DFT results

AgNiZn2 (P4/mmm), on the lattice of RhNiZn2; r2SCAN+rVV10; density of states within about 0.2 eV of the Fermi energy 0.389 states/eV per atom; mean Fermi velocity ⟨v<sub>F</sub>⟩ 7.725 10⁵ m/s; largest local magnetic moment (spin contribution) 0.000 μ_B